Calculated properties

r2SCAN predicts that an In atom (bonded to 5 O; 3.05 Å from the defect) at interstitial H (charge +1; as a hydroxyl; nearest metals Ga at 2.3 Å, Ga at 2.4 Å, In at 2.5 Å, Ga at 3.0 Å and In at 3.0 Å) in amorphous In-Ga mixed oxide with a molar In-to-Ga ratio of 1:2 (remark: not checked against measurements; a learned potential made the glass; without the cell's charged background, about 0.2 eV higher per unit of positive charge; with the core hole its sign may differ) has an initial-state In 1s binding-energy shift (relative to its element's mean in the defect-free film) of -0.14 eV and an initial-state In 1s binding-energy shift (relative to the same atom without the defect) of 0.13 eV.
r2SCAN predicts that an In atom (neighbours O at 2.11, 2.12, 2.16, 2.19 and 2.20 Å; nearest metal Ga at 3.18 Å) in amorphous In-Ga oxide (In:Ga = 1:5) (defect-free, quenched sample 7) (remark: not checked against measurements; a learned potential made the glass) has an initial-state In 1s binding-energy shift (relative to its element's mean in the defect-free film) of -0.09 eV.
r2SCAN predicts that an In atom (with a share of the trapped electrons; neighbours O at 2.14, 2.22, 2.22 and 2.29 Å; nearest metal In at 3.04 Å; 1.91 Å from the defect) at an O vacancy (charge 0; the missing O was bonded to 4 In; nearest metals In at 1.9 Å, In at 2.0 Å, In at 2.4 Å, In at 2.5 Å and In at 3.6 Å) in amorphous In₂O₃ (remark: not checked against measurements; a learned potential made the glass; it may ionize in a larger cell; with the core hole its sign may differ) has an initial-state In 1s binding-energy shift (relative to its element's mean in the defect-free film) of 0.44 eV and an initial-state In 1s binding-energy shift (relative to the same atom without the defect) of 0.25 eV.
r2SCAN gives an In atom (bonded to 5 O; 3.67 Å from the defect) at an O vacancy holding one H (charge -1; as H on metal; the missing O was bonded to 3 In and 1 Zn; nearest metals Zn at 1.8 Å, In at 1.9 Å, Zn at 2.0 Å, In at 2.8 Å and In at 3.7 Å) in amorphous In-Zn mixed oxide with a molar In-to-Zn ratio of 1:3 (remark: not checked against measurements; a learned potential made the glass; it may ionize in a larger cell; metals trap two of the electrons, and in HSE06 such forms are almost never as stable as charge +1; includes a lasting rearrangement of the glass; without the cell's charged background, about 0.2 eV higher per unit of positive charge; with the core hole its sign may differ) an initial-state In 1s binding-energy shift (relative to its element's mean in the defect-free film) of -0.07 eV and an initial-state In 1s binding-energy shift (relative to the same atom without the defect) of 0.07 eV.
r2SCAN predicts that an In atom (bonded to 5 O; 3.04 Å from the defect) at interstitial H (charge -1; as a hydroxyl; nearest metals Zn at 2.3 Å, Zn at 2.4 Å, Zn at 2.7 Å, In at 2.7 Å and In at 3.0 Å) in amorphous In-Zn mixed oxide with a molar In-to-Zn ratio of 2:1 (remark: not checked against measurements; a learned potential made the glass; it may ionize in a larger cell; metals trap two of the electrons, and in HSE06 such forms are almost never as stable as charge +1; without the cell's charged background, about 0.2 eV higher per unit of positive charge; with the core hole its sign may differ) has an initial-state In 1s binding-energy shift (relative to its element's mean in the defect-free film) of 0.42 eV and an initial-state In 1s binding-energy shift (relative to the same atom without the defect) of 0.30 eV.
r2SCAN predicts that an In atom (bonded to 5 O; 3.90 Å from the defect) at an O vacancy holding two H (charge +2; as one H on metal and a hydroxyl; the missing O was bonded to 4 In; nearest metals In at 2.1 Å, In at 2.3 Å, In at 2.3 Å, In at 2.6 Å and Ga at 3.5 Å) in a-In–Ga–Zn–O with cation ratio In:Ga:Zn = 3:1:2 (remark: not checked against measurements; a learned potential made the glass; without the cell's charged background, about 0.2 eV higher per unit of positive charge; with the core hole its sign may differ) has an initial-state In 1s binding-energy shift (relative to its element's mean in the defect-free film) of 0.16 eV and an initial-state In 1s binding-energy shift (relative to the same atom without the defect) of 0.09 eV.
r2SCAN gives an In atom (bonded to 4 O; to 5 O without the defect; 2.37 Å from the defect) at an O vacancy (charge +2; the missing O was bonded to 2 In and 2 Zn; nearest metals Zn at 2.1 Å, In at 2.2 Å, In at 2.4 Å, Zn at 3.1 Å and In at 3.8 Å) in a-In–Ga–Zn–O with cation ratio In:Ga:Zn = 3:1:1 (remark: not checked against measurements; a learned potential made the glass; without the cell's charged background, about 0.2 eV higher per unit of positive charge; with the core hole its sign may differ) an initial-state In 1s binding-energy shift (relative to its element's mean in the defect-free film) of 0.54 eV and an initial-state In 1s binding-energy shift (relative to the same atom without the defect) of 0.37 eV.
r2SCAN predicts that an In atom (bonded to 5 O; 3.12 Å from the defect) at an O vacancy with one H 4.1 Å away (charge -1; as H on metal; the missing O was bonded to 2 In and 2 Zn; the metals nearest to the vacant site are Zn at 1.6 Å, In at 1.8 Å, In at 2.5 Å, In at 3.1 Å and Zn at 3.3 Å) in amorphous In-Zn mixed oxide with a molar In-to-Zn ratio of 1:1 (remark: not checked against measurements; a learned potential made the glass; metals trap two of the electrons, and in HSE06 such forms are almost never as stable as charge +1; without the cell's charged background, about 0.2 eV higher per unit of positive charge; with the core hole its sign may differ) has an initial-state In 1s binding-energy shift (relative to its element's mean in the defect-free film) of 0.19 eV and an initial-state In 1s binding-energy shift (relative to the same atom without the defect) of 0.04 eV.
r2SCAN predicts that an In atom (bonded to 5 O and 1 H; to 6 O without the defect; 2.02 Å from the defect) at interstitial H (charge -1; as H on metal; nearest metals Zn at 1.8 Å, In at 2.0 Å, In at 2.1 Å, Zn at 2.9 Å and Zn at 2.9 Å) in amorphous In-Zn mixed oxide with a molar In-to-Zn ratio of 1:2 (remark: not checked against measurements; a learned potential made the glass; usually not the lowest form at this charge; includes a lasting rearrangement of the glass; without the cell's charged background, about 0.2 eV higher per unit of positive charge; with the core hole its sign may differ) has an initial-state In 1s binding-energy shift (relative to its element's mean in the defect-free film) of 0.07 eV and an initial-state In 1s binding-energy shift (relative to the same atom without the defect) of 0.26 eV.
r2SCAN predicts that an In atom (bonded to 5 O; 3.47 Å from the defect) at an O vacancy (charge +2; the missing O was bonded to 1 In, 1 Ga and 1 Zn; nearest metals In at 2.3 Å, Zn at 2.7 Å, Zn at 2.7 Å, Ga at 3.2 Å and Ga at 3.4 Å) in a-In–Ga–Zn–O with cation ratio In:Ga:Zn = 4:2:3 (remark: not checked against measurements; a learned potential made the glass; includes a lasting rearrangement of the glass; without the cell's charged background, about 0.2 eV higher per unit of positive charge; with the core hole its sign may differ) has an initial-state In 1s binding-energy shift (relative to its element's mean in the defect-free film) of 0.15 eV and an initial-state In 1s binding-energy shift (relative to the same atom without the defect) of -0.04 eV.
r2SCAN gives an In atom (bonded to 6 O; 2.55 Å from the defect) at interstitial H (charge +1; as a hydroxyl; nearest metals Zn at 2.4 Å, In at 2.5 Å, In at 2.6 Å, In at 2.7 Å and In at 3.0 Å) in amorphous In-Ga-Zn oxide (In:Ga:Zn = 5:1:6) (remark: not checked against measurements; a learned potential made the glass; the structure isn't a minimum in HSE06; without the cell's charged background, about 0.2 eV higher per unit of positive charge; with the core hole its sign may differ) an initial-state In 1s binding-energy shift (relative to its element's mean in the defect-free film) of 0.02 eV and an initial-state In 1s binding-energy shift (relative to the same atom without the defect) of 0.23 eV.
r2SCAN gives an In atom (bonded to 6 O; 3.28 Å from the defect) at an O vacancy with one H 3.9 Å away (charge -1; as H on metal; the missing O was bonded to 1 In, 2 Ga and 1 Zn; the metals nearest to the vacant site are Ga at 1.8 Å, In at 2.0 Å, In at 2.2 Å, Zn at 2.5 Å and In at 3.2 Å) in a-In–Ga–Zn–O with cation ratio In:Ga:Zn = 1:2:1 (remark: not checked against measurements; a learned potential made the glass; the structure isn't a minimum in HSE06; metals trap two of the electrons, and in HSE06 such forms are almost never as stable as charge +1; without the cell's charged background, about 0.2 eV higher per unit of positive charge; with the core hole its sign may differ) an initial-state In 1s binding-energy shift (relative to its element's mean in the defect-free film) of -0.27 eV and an initial-state In 1s binding-energy shift (relative to the same atom without the defect) of -0.10 eV.
r2SCAN gives an In atom (bonded to 6 O; 2.69 Å from the defect) at interstitial H (charge +1; as a hydroxyl; nearest metals Zn at 2.5 Å, Zn at 2.5 Å, Zn at 2.6 Å, In at 2.7 Å and In at 3.2 Å) in a-In–Ga–Zn–O with cation ratio In:Ga:Zn = 2:1:3 (remark: not checked against measurements; a learned potential made the glass; includes a lasting rearrangement of the glass; without the cell's charged background, about 0.2 eV higher per unit of positive charge; with the core hole its sign may differ) an initial-state In 1s binding-energy shift (relative to its element's mean in the defect-free film) of -0.17 eV and an initial-state In 1s binding-energy shift (relative to the same atom without the defect) of 0.14 eV.
r2SCAN gives an In atom (bonded to 5 O; 3.00 Å from the defect) at an O vacancy (charge 0; the missing O was bonded to 1 In and 2 Ga; nearest metals Ga at 1.1 Å, Ga at 1.7 Å, In at 2.6 Å, In at 3.0 Å and Zn at 3.3 Å) in a-In–Ga–Zn–O with cation ratio In:Ga:Zn = 2:1:1 (remark: not checked against measurements; a learned potential made the glass; with the core hole its sign may differ) an initial-state In 1s binding-energy shift (relative to its element's mean in the defect-free film) of 0.41 eV and an initial-state In 1s binding-energy shift (relative to the same atom without the defect) of 0.01 eV.
r2SCAN predicts that an In atom (bonded to 6 O; 3.17 Å from the defect) at interstitial H (charge -1; as H on metal; nearest metals In at 1.8 Å, Ga at 2.5 Å, Ga at 2.8 Å, Ga at 2.9 Å and Ga at 3.0 Å) in amorphous In-Ga oxide (In:Ga = 2:1) (remark: not checked against measurements; a learned potential made the glass; usually not the lowest form at this charge; includes a lasting rearrangement of the glass; without the cell's charged background, about 0.2 eV higher per unit of positive charge; with the core hole its sign may differ) has an initial-state In 1s binding-energy shift (relative to its element's mean in the defect-free film) of -0.66 eV and an initial-state In 1s binding-energy shift (relative to the same atom without the defect) of -0.44 eV.
r2SCAN gives an In atom (bonded to 5 O and 1 H; to 5 O without the defect; 1.97 Å from the defect) at interstitial H (charge -1; as H on metal; nearest metals Zn at 1.8 Å, In at 2.0 Å, Zn at 2.6 Å, Ga at 2.8 Å and Ga at 2.9 Å) in a-In–Ga–Zn–O with cation ratio In:Ga:Zn = 1:3:2 (remark: not checked against measurements; a learned potential made the glass; usually not the lowest form at this charge; without the cell's charged background, about 0.2 eV higher per unit of positive charge; with the core hole its sign may differ) an initial-state In 1s binding-energy shift (relative to its element's mean in the defect-free film) of -0.07 eV and an initial-state In 1s binding-energy shift (relative to the same atom without the defect) of -0.23 eV.
r2SCAN predicts that an In atom (bonded to 6 O; 2.77 Å from the defect) at interstitial H (charge +1; as a hydroxyl; nearest metals Zn at 2.3 Å, Zn at 2.4 Å, Zn at 2.5 Å, Zn at 2.6 Å and In at 2.8 Å) in a-In–Ga–Zn–O with cation ratio In:Ga:Zn = 1:3:6 (remark: not checked against measurements; a learned potential made the glass; includes a lasting rearrangement of the glass; without the cell's charged background, about 0.2 eV higher per unit of positive charge; with the core hole its sign may differ) has an initial-state In 1s binding-energy shift (relative to its element's mean in the defect-free film) of -0.17 eV and an initial-state In 1s binding-energy shift (relative to the same atom without the defect) of 0.10 eV.
r2SCAN predicts that an In atom (bonded to 5 O; to 6 O without the defect; 2.47 Å from the defect) at an O vacancy (charge +2; the missing O was bonded to 3 In and 1 Zn; nearest metals Zn at 2.1 Å, In at 2.5 Å, In at 2.6 Å, In at 2.8 Å and Zn at 3.1 Å) in a-In–Ga–Zn–O with cation ratio In:Ga:Zn = 5:1:3 (remark: not checked against measurements; a learned potential made the glass; includes a lasting rearrangement of the glass; without the cell's charged background, about 0.2 eV higher per unit of positive charge; with the core hole its sign may differ) has an initial-state In 1s binding-energy shift (relative to its element's mean in the defect-free film) of 0.32 eV and an initial-state In 1s binding-energy shift (relative to the same atom without the defect) of 0.21 eV.
r2SCAN predicts that an In atom (bonded to 6 O; 3.41 Å from the defect) at interstitial H (charge -1; as a hydroxyl; nearest metals In at 2.6 Å, In at 2.6 Å, In at 2.7 Å, In at 2.7 Å and In at 3.1 Å) in amorphous In-Ga mixed oxide with a molar In-to-Ga ratio of 3:1 (remark: not checked against measurements; a learned potential made the glass; metals trap two of the electrons, and in HSE06 such forms are almost never as stable as charge +1; includes a lasting rearrangement of the glass; without the cell's charged background, about 0.2 eV higher per unit of positive charge; with the core hole its sign may differ) has an initial-state In 1s binding-energy shift (relative to its element's mean in the defect-free film) of 0.45 eV and an initial-state In 1s binding-energy shift (relative to the same atom without the defect) of 0.08 eV.
r2SCAN gives an In atom (bonded to 5 O; 3.64 Å from the defect) at an O vacancy with one H 2.9 Å away (charge -1; as H on metal; the missing O was bonded to 3 In and 1 Zn; the metals nearest to the vacant site are In at 1.9 Å, In at 2.1 Å, Zn at 2.2 Å, In at 2.2 Å and In at 3.6 Å) in a-In–Ga–Zn–O with cation ratio In:Ga:Zn = 4:1:1 (remark: not checked against measurements; a learned potential made the glass; it may ionize in a larger cell; metals trap two of the electrons, and in HSE06 such forms are almost never as stable as charge +1; without the cell's charged background, about 0.2 eV higher per unit of positive charge; with the core hole its sign may differ) an initial-state In 1s binding-energy shift (relative to its element's mean in the defect-free film) of -0.30 eV and an initial-state In 1s binding-energy shift (relative to the same atom without the defect) of 0.11 eV.
r2SCAN predicts that an In atom (bonded to 5 O; 3.05 Å from the defect) at an O vacancy holding two H (charge 0; as two H on metals; the missing O was bonded to 3 In and 1 Ga; nearest metals Ga at 1.8 Å, In at 2.3 Å, In at 2.4 Å, In at 2.5 Å and In at 3.6 Å) in a-In–Ga–Zn–O with cation ratio In:Ga:Zn = 10:1:1 (remark: not checked against measurements; a learned potential made the glass; includes a lasting rearrangement of the glass; with the core hole its sign may differ) has an initial-state In 1s binding-energy shift (relative to its element's mean in the defect-free film) of -0.08 eV and an initial-state In 1s binding-energy shift (relative to the same atom without the defect) of 0.09 eV.
r2SCAN predicts that an In atom (bonded to 6 O; 3.52 Å from the defect) at an O vacancy (charge +2; the missing O was bonded to 1 In and 2 Ga; nearest metals Ga at 2.3 Å, Ga at 2.4 Å, In at 2.6 Å, Zn at 2.8 Å and Ga at 3.1 Å) in a-In–Ga–Zn–O with cation ratio In:Ga:Zn = 2:3:1 (remark: not checked against measurements; a learned potential made the glass; includes a lasting rearrangement of the glass; without the cell's charged background, about 0.2 eV higher per unit of positive charge; with the core hole its sign may differ) has an initial-state In 1s binding-energy shift (relative to its element's mean in the defect-free film) of -0.23 eV and an initial-state In 1s binding-energy shift (relative to the same atom without the defect) of 0.11 eV.
r2SCAN gives an In atom (bonded to 5 O and 1 H; to 6 O without the defect; 2.00 Å from the defect) at an O vacancy holding one H (charge +1; as H on metal; the missing O was bonded to 2 In and 1 Zn; nearest metals Zn at 2.0 Å, In at 2.1 Å, In at 2.5 Å, Zn at 2.8 Å and Zn at 3.2 Å) in amorphous In-Zn mixed oxide with a molar In-to-Zn ratio of 1:5 (remark: not checked against measurements; a learned potential made the glass; without the cell's charged background, about 0.2 eV higher per unit of positive charge; with the core hole its sign may differ) an initial-state In 1s binding-energy shift (relative to its element's mean in the defect-free film) of 0.50 eV and an initial-state In 1s binding-energy shift (relative to the same atom without the defect) of 0.49 eV.
r2SCAN predicts that an In atom (bonded to 5 O; 3.40 Å from the defect) at an O vacancy (charge +2; the missing O was bonded to 2 In and 1 Ga; nearest metals In at 2.3 Å, In at 2.4 Å, Ga at 3.3 Å, In at 3.4 Å and In at 3.6 Å) in amorphous In-Ga oxide (In:Ga = 1:1) (remark: not checked against measurements; a learned potential made the glass; without the cell's charged background, about 0.2 eV higher per unit of positive charge; with the core hole its sign may differ) has an initial-state In 1s binding-energy shift (relative to its element's mean in the defect-free film) of 0.09 eV and an initial-state In 1s binding-energy shift (relative to the same atom without the defect) of 0.12 eV.
r2SCAN gives an In atom (with a share of the trapped electrons; neighbours O at 2.17, 2.18, 2.23, 2.25 and 2.27 Å; nearest metal Ga at 2.70 Å; 4.92 Å from the defect) at an O vacancy holding one H (charge -1; as H on metal; the missing O was bonded to 1 In and 2 Ga; nearest metals Ga at 1.8 Å, In at 2.4 Å, Ga at 2.8 Å, In at 3.4 Å and Ga at 3.5 Å) in a-In–Ga–Zn–O with cation ratio In:Ga:Zn = 3:2:1 (remark: not checked against measurements; a learned potential made the glass; it may ionize in a larger cell; metals trap two of the electrons, and in HSE06 such forms are almost never as stable as charge +1; without the cell's charged background, about 0.2 eV higher per unit of positive charge; with the core hole its sign may differ) an initial-state In 1s binding-energy shift (relative to its element's mean in the defect-free film) of -0.34 eV and an initial-state In 1s binding-energy shift (relative to the same atom without the defect) of -0.10 eV.
r2SCAN gives an In atom (bonded to 4 O; 3.95 Å from the defect) at interstitial H (charge -1; as H on metal; nearest metals In at 1.8 Å, In at 2.3 Å, In at 2.4 Å, In at 3.6 Å and In at 3.7 Å) in amorphous In-Zn mixed oxide with a molar In-to-Zn ratio of 5:1 (remark: not checked against measurements; a learned potential made the glass; usually not the lowest form at this charge; includes a lasting rearrangement of the glass; without the cell's charged background, about 0.2 eV higher per unit of positive charge; with the core hole its sign may differ) an initial-state In 1s binding-energy shift (relative to its element's mean in the defect-free film) of 0.21 eV and an initial-state In 1s binding-energy shift (relative to the same atom without the defect) of 0.03 eV.